DFT results

isolated system of one neutral fluorine atom and one neutral rhenium atom, lowest-energy state found, classical scattering from the repulsive branch, as a function of c.m. collision energy by scalar-relativistic Hartree-Fock (remark: not checked against measurements) => elastic momentum-transfer cross section Qm at 100 eV 2.98 Å², elastic momentum-transfer cross section Qm at 300 eV 1.83 Å², elastic momentum-transfer cross section Qm at 1000 eV 0.981 Å², elastic momentum-transfer cross section Qm at 3000 eV 0.485 Å²